First-principles data

AlCaGeO4F (C2/c) by PBE0 -> shear modulus (Hill average) 67.84 GPa, Young's modulus (Hill average) 171.7 GPa, highest zone-centre vibration of the computed cell 874.4 cm⁻¹, Poisson's ratio (Hill average) 0.265, longitudinal speed of sound in a polycrystal 7.253 km/s, transverse speed of sound in a polycrystal 4.101 km/s
AlNiMoTa (F-43m) by HISS -> shear modulus (Hill average) 106.9 GPa, Young's modulus (Hill average) 274.0 GPa, elastic constant C11 359.1 GPa, elastic constant C12 134.0 GPa, elastic constant C44 103.3 GPa, Poisson's ratio (Hill average) 0.281